Relaxed structures from a DFT study of interstitial Li at the As core of the 30° Shockley partial in GaAs (F-43m)

They can include metastable forms and reference structures, such as a clean host or a free molecule. Learned potentials proposed many of the starting structures, and made any amorphous part.

The defect in the dipole's cell (As288Ga288Li, charge -3), relaxed in r2SCAN:
577
Lattice="21.4436 -19.6645 0.9696 20.3312 19.6645 -0.8532 0 0 16.0337" pbc="T T T"
As 12.516 9.424 -0.346
Ga 28.741 10.258 -0.307
As 17.212 6.131 -0.177
As 24.168 6.126 -0.157
Ga 19.529 6.941 -0.15
Ga 26.473 6.951 -0.215
As 19.503 9.395 -0.165
As 26.445 9.4 -0.224
Ga 14.846 10.225 -0.228
Ga 21.819 10.212 -0.164
As 14.861 12.684 -0.204
Ga 24.137 13.487 -0.17
Ga 17.271 3.674 -0.111
Ga 24.23 3.673 -0.101
As 21.821 12.664 -0.132
Ga 17.192 13.49 -0.135
As 17.244 15.944 -0.051
As 24.162 15.935 -0.098
Ga 15.128 0.403 0.025
Ga 19.576 16.772 -0.027
As 12.85 -0.423 0.082
Ga 12.941 -2.876 0.219
Ga 26.862 -2.864 0.239
As 10.659 -3.716 0.342
As 29.301 -6.941 0.416
Ga 10.702 -6.154 0.394
As 31.642 -3.586 0.396
Ga 31.627 -6.069 0.502
As 8.399 -6.975 0.57
Ga 6.14 -2.883 0.687
Ga 33.998 -2.805 0.858
Ga 3.999 0.428 0.937
As 6.225 -0.454 1.067
As 41.184 -0.429 1.102
Ga 38.911 0.412 1.159
As 4.282 2.875 1.249
As 34.155 -0.361 1.271
Ga 6.665 3.66 1.45
Ga 34.498 3.756 1.502
As 6.672 6.127 1.462
As 34.537 6.198 1.526
Ga 9.015 6.925 1.603
Ga 11.34 10.256 1.632
As 32.197 2.999 1.669
As 13.712 6.137 1.742
Ga 29.92 7.008 1.656
As 29.904 9.443 1.668
As 11.459 2.831 1.75
Ga 13.766 3.674 1.828
Ga 27.688 3.683 1.845
As 27.635 6.138 1.781
Ga 16.033 6.947 1.814
Ga 23.006 6.94 1.848
As 16.014 9.406 1.789
As 22.977 9.391 1.835
Ga 18.338 10.215 1.837
Ga 25.287 10.214 1.791
As 25.28 12.659 1.819
As 18.452 2.854 1.912
As 25.392 2.854 1.907
Ga 20.758 3.668 1.919
As 20.697 6.122 1.861
As 18.347 12.671 1.87
Ga 20.669 13.489 1.883
Ga 23.034 16.778 1.931
As 9.419 -0.455 1.955
As 16.294 -0.417 2.048
As 23.225 -0.429 2.048
As 30.041 -0.409 1.95
Ga 18.582 0.401 2.036
Ga 25.522 0.4 2.008
As 20.711 15.943 1.963
Ga 11.673 0.389 2.076
As 18.739 -16.789 2.213
Ga 21.062 -15.968 2.194
As 14.106 -3.693 2.227
As 21.048 -3.695 2.184
Ga 16.397 -2.869 2.172
Ga 23.359 -2.882 2.194
As 21.123 -13.51 2.266
Ga 16.512 -12.665 2.308
Ga 23.451 -12.702 2.296
As 16.512 -10.216 2.321
As 23.466 -10.242 2.31
Ga 18.824 -9.408 2.29
As 18.797 -6.956 2.261
As 25.778 -6.974 2.326
Ga 14.158 -6.14 2.3
Ga 21.11 -6.149 2.259
As 28.054 -3.685 2.289
Ga 30.372 -2.822 2.322
Ga 11.884 -9.412 2.406
Ga 25.794 -9.435 2.374
As 11.862 -6.974 2.384
Ga 28.1 -6.142 2.392
Ga 9.511 -2.879 2.355
Ga 32.165 0.659 2.37
As 30.465 -10.259 2.512
As 32.797 -6.931 2.543
Ga 7.255 -6.173 2.604
As 7.242 -3.743 2.659
Ga 35.137 -6.148 2.759
As 35.185 -3.69 2.841
Ga 37.54 -2.891 2.932
As 2.823 -0.42 2.92
Ga 0.547 0.408 3.018
As 37.768 -0.436 3.143
Ga 7.468 0.312 3.189
Ga 35.494 0.369 3.24
As 7.81 2.785 3.458
As 35.624 2.858 3.456
Ga 33.385 7.02 3.543
As 10.18 6.064 3.636
Ga 10.186 3.566 3.695
Ga 31.093 3.857 3.682
As 31.061 6.271 3.666
Ga 12.503 6.927 3.72
As 12.504 9.406 3.662
Ga 28.75 10.234 3.696
As 28.851 2.864 3.836
As 17.209 6.126 3.831
As 24.172 6.122 3.85
Ga 26.476 6.953 3.791
As 19.5 9.391 3.842
As 26.445 9.4 3.784
Ga 14.833 10.219 3.781
Ga 21.816 10.208 3.844
As 14.848 12.683 3.806
Ga 24.133 13.481 3.839
As 21.928 2.847 3.934
As 14.958 2.852 3.86
Ga 17.267 3.67 3.898
Ga 24.227 3.669 3.906
Ga 19.525 6.937 3.858
As 21.817 12.659 3.875
Ga 17.181 13.487 3.877
As 24.159 15.927 3.907
Ga 15.11 0.395 4.031
Ga 22.053 0.394 4.038
Ga 28.915 0.382 3.976
As 17.228 15.943 3.967
Ga 19.559 16.77 3.983
As 12.835 -0.427 4.099
As 19.756 -0.421 4.053
As 26.633 -0.426 4.055
As 22.205 -16.794 4.192
Ga 17.591 -15.964 4.235
Ga 24.552 -15.979 4.225
As 17.568 -3.686 4.187
As 24.538 -3.706 4.225
Ga 12.931 -2.879 4.224
Ga 19.87 -2.874 4.172
As 17.653 -13.505 4.297
As 24.611 -13.517 4.306
Ga 19.97 -12.693 4.278
As 19.98 -10.235 4.295
Ga 15.353 -9.396 4.33
Ga 22.301 -9.43 4.311
As 15.323 -6.95 4.303
As 22.278 -6.972 4.277
Ga 24.598 -6.163 4.314
Ga 17.628 -6.137 4.26
Ga 26.852 -2.872 4.257
Ga 26.951 -12.716 4.42
As 13.046 -10.206 4.402
As 26.969 -10.247 4.4
As 29.304 -6.94 4.425
Ga 10.706 -6.156 4.394
As 10.657 -3.724 4.359
As 31.656 -3.585 4.401
Ga 29.299 -9.417 4.491
Ga 31.631 -6.069 4.509
As 8.409 -6.998 4.575
Ga 6.136 -2.889 4.718
Ga 34.035 -2.844 4.852
Ga 3.98 0.384 4.95
Ga 32.249 0.655 4.854
As 6.218 -0.463 5.09
As 41.134 -0.428 5.115
Ga 38.855 0.411 5.192
As 34.367 -0.429 5.271
As 4.261 2.841 5.256
Ga 6.639 3.616 5.438
Ga 34.517 3.762 5.476
As 6.669 6.094 5.466
As 34.543 6.202 5.524
As 32.234 2.98 5.632
Ga 9.007 6.908 5.607
Ga 11.334 10.248 5.64
As 11.43 2.776 5.748
As 13.698 6.116 5.747
Ga 29.916 7.017 5.698
As 29.902 9.448 5.694
As 9.393 -0.559 5.796
Ga 13.732 3.649 5.827
Ga 27.68 3.688 5.823
As 27.63 6.142 5.79
Ga 16.02 6.934 5.819
As 16.006 9.394 5.794
As 22.973 9.385 5.843
Ga 18.33 10.203 5.843
Ga 25.283 10.208 5.8
As 25.274 12.65 5.827
As 30.242 -0.352 5.946
As 18.45 2.852 5.92
As 25.386 2.853 5.916
Ga 20.756 3.665 5.928
As 20.695 6.118 5.868
Ga 23.005 6.936 5.854
As 18.34 12.657 5.875
Ga 20.66 13.476 5.889
Ga 23.016 16.749 5.931
Ga 18.58 0.399 6.041
Ga 25.486 0.399 6.042
As 20.696 15.927 5.965
As 16.289 -0.418 6.053
As 23.201 -0.432 6.067
Ga 11.593 0.313 6.099
As 18.729 -16.79 6.227
Ga 21.058 -15.971 6.209
As 14.103 -3.693 6.234
As 21.043 -3.696 6.193
Ga 16.393 -2.869 6.181
Ga 23.353 -2.884 6.204
As 21.122 -13.512 6.279
Ga 16.516 -12.661 6.312
Ga 23.455 -12.712 6.315
As 16.512 -10.213 6.328
As 23.47 -10.248 6.325
Ga 18.823 -9.407 6.299
As 18.794 -6.956 6.27
As 25.787 -6.973 6.339
Ga 14.155 -6.138 6.309
Ga 21.106 -6.149 6.269
As 28.077 -3.667 6.295
Ga 30.4 -2.786 6.321
Ga 11.882 -9.407 6.42
Ga 25.799 -9.44 6.393
As 11.858 -6.97 6.396
Ga 28.11 -6.131 6.401
Ga 9.532 -2.872 6.405
As 30.46 -10.273 6.519
As 32.791 -6.937 6.554
Ga 7.252 -6.192 6.601
As 7.26 -3.775 6.661
Ga 35.13 -6.15 6.778
As 35.168 -3.689 6.876
As 2.754 -0.452 6.889
Ga 37.519 -2.879 6.951
Ga 0.511 0.408 7.014
As 37.69 -0.418 7.194
Ga 7.585 0.264 7.162
Ga 35.402 0.45 7.327
As 7.834 2.749 7.441
As 35.604 2.909 7.476
Ga 33.384 6.999 7.549
As 10.182 6.058 7.64
Ga 10.192 3.562 7.69
Ga 31.092 3.734 7.669
As 31.081 6.184 7.666
Ga 12.502 6.923 7.726
As 12.503 9.401 7.669
Ga 28.741 10.246 7.708
As 28.821 2.885 7.835
As 17.204 6.123 7.837
Ga 26.471 6.948 7.802
As 26.443 9.395 7.793
Ga 14.834 10.21 7.788
As 14.853 12.672 7.812
Ga 24.121 13.473 7.847
Ga 28.998 0.44 7.909
As 14.948 2.847 7.86
As 21.929 2.847 7.943
Ga 17.257 3.666 7.903
Ga 24.229 3.671 7.915
As 24.167 6.123 7.859
Ga 19.521 6.933 7.865
As 19.495 9.386 7.85
Ga 21.811 10.201 7.852
As 21.808 12.651 7.884
Ga 17.184 13.481 7.881
As 24.137 15.913 7.915
As 26.7 -0.415 8.032
Ga 15.106 0.392 8.04
As 17.235 15.936 7.964
Ga 19.565 16.764 7.989
As 12.836 -0.437 8.102
As 19.747 -0.423 8.063
Ga 22.039 0.393 8.053
As 22.205 -16.802 8.206
Ga 24.562 -16.009 8.236
As 17.564 -3.689 8.196
As 24.545 -3.7 8.231
Ga 12.934 -2.882 8.238
Ga 19.866 -2.876 8.181
Ga 17.59 -15.958 8.25
As 17.65 -13.5 8.308
As 24.616 -13.544 8.325
Ga 19.968 -12.69 8.288
As 19.98 -10.232 8.303
Ga 15.347 -9.403 8.339
Ga 22.301 -9.426 8.319
As 15.319 -6.956 8.312
As 22.28 -6.968 8.284
Ga 24.602 -6.159 8.321
Ga 17.623 -6.14 8.269
Ga 26.861 -2.864 8.257
Ga 26.964 -12.761 8.438
As 26.973 -10.279 8.415
As 13.041 -10.222 8.41
As 29.299 -6.949 8.434
Ga 10.704 -6.166 8.415
As 10.668 -3.743 8.385
As 31.641 -3.589 8.413
Ga 29.297 -9.429 8.498
Ga 31.625 -6.073 8.519
As 8.402 -6.994 8.586
Ga 6.111 -2.915 8.677
Ga 33.997 -2.807 8.876
Ga 3.995 0.285 8.857
As 6.254 -0.524 9.017
As 41.166 -0.438 9.126
Ga 38.9 0.41 9.18
As 34.158 -0.363 9.292
As 4.282 2.786 9.282
Ga 6.691 3.544 9.446
Ga 34.496 3.756 9.519
As 6.689 6.041 9.498
As 34.534 6.199 9.543
Ga 9.015 6.9 9.614
Ga 11.336 10.246 9.646
As 32.196 2.999 9.686
Ga 29.919 7.008 9.676
As 29.902 9.442 9.689
As 11.433 2.771 9.752
Ga 13.733 3.647 9.831
As 13.7 6.117 9.754
As 27.634 6.138 9.798
Ga 16.022 6.935 9.827
As 16.007 9.396 9.805
Ga 25.282 10.209 9.806
As 25.273 12.65 9.833
As 9.316 -0.504 9.904
As 18.448 2.852 9.925
As 25.392 2.854 9.925
Ga 20.754 3.666 9.934
Ga 27.687 3.683 9.862
As 20.694 6.118 9.876
Ga 23.003 6.936 9.864
As 22.972 9.385 9.851
Ga 18.331 10.207 9.852
As 18.34 12.664 9.886
Ga 20.662 13.481 9.899
Ga 23.02 16.765 9.947
As 30.042 -0.411 9.967
Ga 25.521 0.4 10.025
As 20.699 15.934 9.977
As 16.295 -0.419 10.058
As 23.223 -0.427 10.064
Ga 11.577 0.292 10.08
Ga 18.581 0.399 10.051
As 18.736 -16.791 10.233
Ga 21.06 -15.97 10.219
As 14.106 -3.696 10.248
As 21.046 -3.693 10.2
Ga 16.395 -2.871 10.192
Ga 23.357 -2.88 10.21
As 21.123 -13.512 10.287
Ga 16.51 -12.664 10.325
Ga 23.454 -12.711 10.32
As 16.509 -10.215 10.337
As 23.467 -10.25 10.33
Ga 18.82 -9.407 10.307
As 18.794 -6.955 10.278
As 25.78 -6.986 10.346
Ga 14.156 -6.141 10.32
Ga 21.106 -6.147 10.275
As 28.053 -3.688 10.305
Ga 30.371 -2.824 10.338
Ga 25.798 -9.452 10.398
Ga 11.883 -9.416 10.428
As 11.862 -6.98 10.409
Ga 28.099 -6.147 10.409
Ga 9.517 -2.861 10.385
Ga 32.167 0.658 10.388
As 30.461 -10.278 10.528
As 32.794 -6.939 10.559
Ga 7.249 -6.184 10.611
As 7.246 -3.771 10.643
Ga 35.135 -6.152 10.775
As 35.184 -3.693 10.859
As 2.821 -0.434 10.925
Ga 37.541 -2.893 10.952
Ga 0.552 0.403 11.028
Li 5.839 0.961 10.996
As 37.772 -0.439 11.17
Ga 35.497 0.368 11.263
As 35.622 2.857 11.473
As 7.922 2.731 11.56
Ga 33.385 7.018 11.562
Ga 10.252 3.611 11.706
Ga 31.092 3.856 11.7
As 10.202 6.09 11.654
As 31.06 6.271 11.685
Ga 12.521 6.942 11.734
As 12.511 9.415 11.678
Ga 28.747 10.236 11.717
As 17.208 6.125 11.845
Ga 26.475 6.954 11.808
As 26.443 9.4 11.8
Ga 14.84 10.225 11.797
As 14.853 12.687 11.823
As 21.926 2.848 11.949
As 14.955 2.852 11.867
As 28.85 2.864 11.853
Ga 17.264 3.669 11.91
Ga 24.226 3.669 11.923
As 24.171 6.123 11.866
Ga 19.524 6.935 11.873
As 19.498 9.388 11.858
Ga 21.814 10.205 11.86
As 21.813 12.654 11.891
Ga 17.186 13.49 11.895
Ga 24.127 13.475 11.853
As 24.147 15.916 11.918
Ga 8.274 0.203 11.962
Ga 15.124 0.398 12.043
Ga 28.915 0.382 11.992
As 17.233 15.945 11.986
Ga 19.567 16.771 12.002
As 12.854 -0.436 12.082
As 19.756 -0.42 12.069
As 26.633 -0.426 12.071
Ga 22.052 0.395 12.055
As 22.212 -16.8 12.212
Ga 24.567 -16 12.247
As 17.57 -3.686 12.205
As 24.538 -3.705 12.239
Ga 19.871 -2.872 12.189
Ga 17.589 -15.965 12.253
As 17.651 -13.506 12.314
As 24.618 -13.536 12.325
Ga 19.967 -12.691 12.294
As 19.978 -10.234 12.31
Ga 15.352 -9.397 12.348
Ga 22.298 -9.426 12.323
As 15.324 -6.951 12.322
As 22.276 -6.969 12.291
Ga 24.597 -6.161 12.326
Ga 17.628 -6.137 12.278
Ga 12.939 -2.882 12.252
Ga 26.851 -2.872 12.273
Ga 26.968 -12.766 12.448
As 26.977 -10.281 12.419
As 13.046 -10.209 12.423
As 29.303 -6.948 12.44
Ga 10.7 -6.171 12.421
As 10.664 -3.74 12.366
As 31.656 -3.588 12.418
Ga 29.299 -9.427 12.505
Ga 31.63 -6.073 12.525
As 8.4 -6.995 12.595
Ga 6.106 -2.866 12.643
Ga 34.035 -2.846 12.869
Ga 32.249 0.655 12.872
Ga 4.006 0.347 12.986
As 41.16 -0.427 13.14
As 6.245 -0.516 13.178
Ga 38.875 0.41 13.215
As 34.366 -0.43 13.29
As 4.294 2.828 13.282
Ga 6.7 3.563 13.504
Ga 34.517 3.76 13.493
As 6.689 6.06 13.511
As 34.544 6.2 13.542
As 32.234 2.979 13.649
Ga 9.016 6.915 13.627
Ga 29.915 7.019 13.717
As 29.901 9.452 13.714
Ga 11.339 10.253 13.656
As 11.463 2.826 13.78
Ga 13.768 3.672 13.846
Ga 27.679 3.689 13.84
As 13.715 6.136 13.765
As 27.63 6.143 13.807
Ga 16.035 6.946 13.836
As 16.015 9.404 13.811
Ga 25.286 10.214 13.817
As 25.278 12.658 13.843
As 18.451 2.855 13.935
As 25.386 2.854 13.933
Ga 20.758 3.667 13.944
As 20.697 6.121 13.885
Ga 23.007 6.939 13.871
As 22.976 9.39 13.86
Ga 18.339 10.211 13.86
As 18.349 12.666 13.892
Ga 20.67 13.484 13.906
As 9.461 -0.484 14.033
As 30.241 -0.352 13.962
As 20.712 15.937 13.985
Ga 23.037 16.76 13.951
As 16.296 -0.416 14.069
As 23.201 -0.431 14.083
Ga 11.712 0.375 14.075
Ga 18.586 0.401 14.059
Ga 25.487 0.4 14.059
As 18.731 -16.79 14.242
Ga 21.058 -15.97 14.222
As 21.045 -3.695 14.209
Ga 16.4 -2.868 14.2
Ga 23.354 -2.882 14.22
As 21.121 -13.511 14.292
Ga 16.516 -12.662 14.329
Ga 23.451 -12.703 14.32
As 16.513 -10.214 14.344
As 23.468 -10.242 14.333
Ga 18.823 -9.407 14.315
As 18.795 -6.956 14.286
As 25.787 -6.97 14.348
Ga 14.158 -6.141 14.33
Ga 21.107 -6.148 14.284
As 14.11 -3.695 14.257
As 28.077 -3.667 14.31
Ga 30.4 -2.786 14.337
Ga 11.883 -9.411 14.441
Ga 25.799 -9.436 14.396
As 11.861 -6.973 14.418
Ga 28.111 -6.131 14.414
Ga 9.502 -2.921 14.365
As 30.463 -10.267 14.537
As 32.793 -6.933 14.57
Ga 7.251 -6.165 14.62
As 7.215 -3.737 14.643
Ga 35.133 -6.146 14.794
As 35.172 -3.687 14.893
Ga 37.524 -2.877 14.969
As 2.828 -0.438 14.964
Ga 0.562 0.409 15.032
As 37.696 -0.416 15.21
Ga 35.406 0.45 15.343
As 35.606 2.908 15.492
As 7.919 2.797 15.577
Ga 33.385 6.996 15.566
Ga 10.24 3.64 15.73
Ga 31.092 3.734 15.686
As 10.211 6.113 15.664
As 31.082 6.183 15.682
Ga 12.529 6.954 15.744
Ga 8.179 0.336 15.899
Ga 28.998 0.44 15.926
As 14.962 2.858 15.884
As 28.821 2.885 15.852
As 26.7 -0.415 16.048
As 21.929 2.848 15.96
As 19.75 -0.422 16.082
Ga 22.042 0.394 16.072
As 22.215 -16.794 16.214
Ga 24.562 -15.979 16.248
As 17.569 -3.689 16.214
As 24.546 -3.698 16.245
Ga 19.871 -2.875 16.199
Ga 17.591 -15.959 16.265
As 17.651 -13.5 16.323
As 24.614 -13.517 16.326
Ga 19.968 -12.689 16.302
As 19.981 -10.232 16.318
Ga 22.301 -9.423 16.331
As 15.324 -6.958 16.33
As 22.281 -6.966 16.298
Ga 24.602 -6.156 16.332
Ga 17.628 -6.14 16.286
Ga 26.957 -12.722 16.437
As 26.97 -10.251 16.42
As 13.045 -10.225 16.428
Ga 15.351 -9.405 16.356
Ga 29.299 -9.418 16.513
